| Formula | Symmetry | Method | Cell volume per atom [Å3/atom] |
|---|---|---|---|
| Ti2CN | R-3m, rhombohedral | PET-OMAD-S (machine-learned potential) | 9.6 |